Calculated properties

Crystal & Symmetry & Case & Functional & Result \\
\hline
orthorhombic black P & - & -2.25% [100] uniaxial strain & rVV10 & electronic DOS in a window of about ±0.2 eV centered on the Fermi energy 0.027 states/eV per atom; strain-induced change in total energy 5.245 meV/atom; stress along the uniaxial loading direction (positive for tension) -3.724 GPa \\
intermetallic WIrCuAl$_3$ & #10 & - & PBEsol+SOC & electronic DOS in a window of about ±0.2 eV centered on the Fermi energy 0.534 states/eV per atom \\
ZrAl2Ga & I4/mmm & - & LDA & electronic DOS in a window of about ±0.2 eV centered on the Fermi energy 0.305 states/eV per atom; mean Fermi velocity ⟨v$_F$⟩ 6.719 10⁵ m/s \\
Ba2SnGe & Amm2 & - & GGA-PBEsol & electronic DOS in a window of about ±0.2 eV centered on the Fermi energy 0.387 states/eV per atom; mean Fermi velocity ⟨v$_F$⟩ 3.016 10⁵ m/s; modulus of rigidity (Hill average) 17.48 GPa; Hill-averaged Young's modulus 44.46 GPa; Hill-averaged Poisson ratio 0.272; polycrystalline longitudinal elastic wave velocity v$_l$ 3.173 km s⁻¹ \\
intermetallic V$_2$Nb$_5$ & #166 & - & GGA-PBEsol & electronic DOS in a window of about ±0.2 eV centered on the Fermi energy 1.481 states/eV per atom \\
intermetallic Au$_5$In & #187 & - & optPBE-vdW & electronic DOS in a window of about ±0.2 eV centered on the Fermi energy 0.307 states/eV per atom \\
C4 Nb1 Si1 V2 & #156 & - & r²SCAN & electronic DOS in a window of about ±0.2 eV centered on the Fermi energy 0.581 states/eV per atom \\
C1 Sc2 Si1 Ti1 & #123 & with the lattice vectors of Sc$_2$TiGaC & r²SCAN & electronic DOS in a window of about ±0.2 eV centered on the Fermi energy 0.655 states/eV per atom \\
Cu2Au2Ag & C2/c & -0.75% biaxial strain in the (001) plane & HSE & electronic DOS in a window of about ±0.2 eV centered on the Fermi energy 0.216 states/eV per atom; strain-induced change in total energy 0.996 meV/atom; direction-averaged in-plane stress σ$_{ip}$ (positive for tension) -1.535 GPa \\
intermetallic TaNbWMo & #216 & - & MS2 & electronic DOS in a window of about ±0.2 eV centered on the Fermi energy 0.604 states/eV per atom; mean Fermi velocity ⟨v$_F$⟩ 7.740 10⁵ m/s \\
As1 Cd1 Sb1 Sn1 & #160 & +3% [0001] uniaxial strain & OFR2 & electronic DOS in a window of about ±0.2 eV centered on the Fermi energy 0.071 states/eV per atom; strain-induced change in total energy 4.537 meV/atom; stress along the uniaxial loading direction (positive for tension) 1.853 GPa \\
intermetallic Mg$_3$ZnCd & #44 & under 2 GPa pressure & HSEsol & electronic DOS in a window of about ±0.2 eV centered on the Fermi energy 0.250 states/eV per atom \\
intermetallic Ta$_2$Sn & #139 & - & rSCAN & electronic DOS in a window of about ±0.2 eV centered on the Fermi energy 0.386 states/eV per atom; mean Fermi velocity ⟨v$_F$⟩ 5.463 10⁵ m/s \\
TaTiCN & Imm2 & - & r²SCAN & electronic DOS in a window of about ±0.2 eV centered on the Fermi energy 0.499 states/eV per atom; mean Fermi velocity ⟨v$_F$⟩ 2.272 10⁵ m/s; ħω_p (directional average) 2.600 eV; orientation-averaged ρλ product 20.58 10⁻¹⁶ Ω m² \\
CaCuPN & P4/nmm & - & vdW-DF-cx & electronic DOS in a window of about ±0.2 eV centered on the Fermi energy 0.188 states/eV per atom \\
intermetallic MgGaPd$_2$ & #225 & - & BEEF-vdW & electronic DOS in a window of about ±0.2 eV centered on the Fermi energy 0.404 states/eV per atom; mean Fermi velocity ⟨v$_F$⟩ 8.606 10⁵ m/s \\